AlCl₃ adsorbed on η2-CuAl(001) terminated by Al and Cu (axes b < c < a) by detailed balance with unit sticking on optB88-vdW//rev-vdW-DF2 (remark: the same calculation in rev-vdW-DF2 missed its lab check on binding energies) → log10 of the desorption rate constant in s⁻¹ at 200 °C -7.0, log10 of the desorption rate constant in s⁻¹ at 300 °C -3.0, log10 of the desorption rate constant in s⁻¹ at 400 °C -0.2
amorphous In-Zn mixed oxide with a molar In-to-Zn ratio of 1:1, O atom (neighbours Zn at 1.95 Å (which has 4 O), In at 2.07 Å (5 O), In at 2.13 Å (5 O); 3.56 Å from the defect) at an O vacancy (charge 0; the missing O was bonded to 1 In and 3 Zn; nearest metals In at 1.5 Å, Zn at 1.9 Å, Zn at 2.2 Å, Zn at 2.9 Å and Zn at 3.3 Å), broadened by 1 eV, energy scale aligned to the experimental peak of ZnO by r2SCAN with a full core hole (remark: not checked against measurements; a learned potential made the glass) → absolute height of the 1st of 3 peaks in the oxygen K-edge absorption spectrum 0.85 Mb, O K-edge absorption cross section at the 2nd of 3 peaks 0.68 Mb, σ$_{abs}$ at the 3rd of 3 O K-edge peaks 0.47 Mb
α-cristobalite SiO2(101) with 4.9 Cl per nm², O atom (in O3; bonded to O, and to Cl of the surface) of reacted O3 (turned into ClO3 (with Cl from the slab, on Si)), coverage 0.61 per nm² by r2SCAN ΔSCF on r2SCAN+rVV10 geometries (remark: its lab check passed, but had no case like this; other products may be lower) → initial-state contribution to the O 1s core-level shift relative to the substrate peak 3.71 eV
wurtzite Zn0.67Mg0.33O with Ga on 8.33% of the cation sites and compensating vacancies on 4.17% of the cation sites, stress-free, one quasi-random Zn26Mg16Ga4O48 cell, lowest unconstrained path found for polarization reversal in 48 formula units by DFT-PBEsol (remark: not checked against measurements) → polarization switching barrier 14.9 meV per formula unit
cubic Y$_{2}$O$_{3}$ in Ia$\bar{3}$, cubic, Zr-Si pair (ZrY–SiY), charge 0, C1 symmetry, local vibrational mode: the highest of 3 by DFT-r2SCAN → fraction of the mode's kinetic energy localized on the defect's Si atom 0.40, fractional contribution to the kinetic energy of the mode from one oxygen atom located 1.70 Å from the defect silicon 0.34, fractional contribution to the kinetic energy of the mode from one oxygen atom located 1.71 Å from the defect silicon 0.15, angle of the mode eigenvector to a ⟨110⟩ axis at the defect's silicon atom 11 °
free-standing wz-ZnO(0001) (bulk space group P6_3mc, thickness of 6 cation layers), (2×2) surface cell, OH⁻ on the positive face and H⁺ on the negative face, 4 of each added per 36 Å² by LDA on r2SCAN+rVV10 geometries (remark: not checked against measurements; unsure, as the film's gap is nearly or fully closed in r2SCAN+rVV10; without spin, though a triplet is lower in r2SCAN+rVV10; includes the effect of the field from its faces' net charge) → slab energy in excess of the bulk crystal and free H$_{2}$O at 0 K, divided by the total area of both surfaces 1.038 J/m², total energy referenced to the bulk P63mc wurtzite crystal and isolated H$_{2}$O molecules (T = 0 K) 195.3 meV per cation
ligand redistribution SiF$_{3}$CH$_{2}$CH$_{3}$(g) + Zn(C$_{2}$H$_{5}$)$_{2}$(g) → SiF$_{2}$(CH$_{2}$CH$_{3}$)$_{2}$(g) + Zn(C$_{2}$H$_{5}$)F(g) by ωB97M-V//ωB97X-D3(BJ) → Eckart tunneling coefficient of the highest-lying transition state at 100 °C 1, Eckart tunneling coefficient of the highest-lying transition state at 200 °C 1, Eckart tunneling coefficient of the highest-lying transition state at 300 °C 1, Eckart tunneling coefficient of the highest-lying transition state at 400 °C 1
β-Si$_{3}$N$_{4}$(0001) surface terminated with 6.0 NH$_{2}$ and 6.0 NH per nm², band of the twist of NH2 bonded to two Si (mixed with the Mo-N stretch of N bonded to Mo and Si; one mode per cell) at the reacting site before the step N-MoCl4* + NH3 → N-MoCl3(NH2)* + HCl (earlier: MoCl5 binds at N-H and loses Cl as HCl; one surface proton had also moved), computational cell 1.5 nm² in area by rev-vdW-DF2 (remark: not checked against measurements) → I$_{IR}$ per cell (E ⊥ surface) 28 km/mol
third transition state in the aqueous cleavage of the Y-O bond of Y(OH)2(H2O)-OSi(OH)3 (a cluster model of a silicate of Y) by HF2⁻, 3 further explicit waters, etchant at 1 mol/L, a path on which the metal first binds the new group; at this point: Y-O breaks by B3LYP-D4/C-PCM → r(Y–O_leaving) 3.094 angstrom, absolute value of the imaginary frequency 92 cm^-1
perovskite compound NaTaO$_{3}$, coherent (110) layer, biaxial misfit strain u$_{m}$ = -2%, Pnma phase by DFT-PBEsol (remark: not checked against measurements) → energy cost of straining the stress-free cell 32.2 meV per formula unit, mean of the two in-plane principal stresses (tension taken as positive) -5.0 GPa
Al(C2H5)3 adsorbed on Al-terminated γ-TiAl(110) precovered with 8.8 CH3 per nm², slab area 1.37 × 10⁻¹⁴ cm² per cell by RPBE//rev-vdW-DF2 (remark: the same calculation in rev-vdW-DF2 missed its lab check on clean surfaces; the surface itself rearranges; an adsorbed state may be short-lived; it may split as it lands; the layer has a lower arrangement that the search missed; the search may have missed a lower arrangement of the layer; may include a further rebuilding of the surface; the layer is metastable; it binds differently on the clean surface) → E$_{ads}$ − E$_{ads}$(clean surface), positive if weaker 0.79 eV
amorphous In-Ga-Zn oxide (In:Ga:Zn = 2:1:2), O atom (neighbours Ga at 1.87 Å (which has 4 O), In at 2.08 Å (5 O), In at 2.19 Å (6 O); 3.76 Å from the defect) at an O vacancy (charge 0; the missing O was bonded to 2 In, 1 Ga and 1 Zn; nearest metals Zn at 1.5 Å, Ga at 1.6 Å, In at 2.7 Å, In at 2.7 Å and Zn at 3.2 Å) by r2SCAN ΔSCF (remark: not checked against measurements; a learned potential made the glass) → oxygen 1s core-level binding energy minus its mean value in the film without defects 0.02 eV
isolated W adatom on W(110) with in-surface Au at a concentration of 1/4 ML by r2SCAN+rVV10 (remark: the added element's arrangement is assumed) → nearest-neighbour distance to W at the saddle point for the most facile hop 2.36 angstrom, adatom height at the transition state of the easiest hop, relative to the clean surface's outermost atom 1.27 angstrom, Bader charge at the transition state for the most favourable hop 0.14 e, adatom local spin magnetic moment, magnitude, by Hirshfeld analysis at the saddle of the minimum-barrier hop 0.00 μB
HfO$_{2}$/GaN(0001) interface with a nearby oxygen vacancy, N-face (000$\bar{1}$) GaN/a-HfO$_{2}$ interface 2, site 3.5 Å into the HfO$_{2}$, bonded to 4 Hf by DFT-HSE06 (remark: one site in one model; one charge is only metastable; includes a wider rearrangement of the stack; a nearby site is lower; a lower state of another sort isn't counted; not converged with the cell's size; a lower structure may be missing; this method missed its lab check) → defect transition level (+2/+1) above E$_{V}$ of GaN 4.80 eV, E$_{C}$ − E$_{t}$ (+2/+1, GaN) -1.59 eV, thermodynamic transition level ε(+2/+1) relative to the valence band maximum of amorphous HfO$_{2}$ 5.66 eV, (+2/+1) charge transition level below the CBM of amorphous HfO$_{2}$ -0.10 eV
SiH$_{3}$N(CH$_{3}$)$_{2}$* → SiH$_{2}$N(CH$_{3}$)$_{2}$* + H* on Si-terminated C54-TiSi$_{2}$(111) (8.8 preadsorbed Si/nm²), slab area 1.36 × 10⁻¹⁴ cm² per cell by optB88-vdW//rev-vdW-DF2 (remark: the same calculation in rev-vdW-DF2 missed its lab check on clean surfaces' barriers; it binds differently on the clean surface) → transition-state energy relative to that on the clean surface, both referenced to the gas phase 0.79 eV
clean InP(110), reaction In(CH3)3(g) → In(CH3)2* + CH3* (dissociative adsorption; In(CH3)2 goes to the P atom and CH3 to the In atom) at two top atoms that face each other across a trough (bare In and bare P), 1.47 nm² cell by r2SCAN+rVV10 (remark: its k-points omit Γ, so the gap may be too wide) → highest occupied level of the slab relative to the vacuum level before the reaction -5.62 eV, slab LUMO energy relative to vacuum before the reaction step -3.66 eV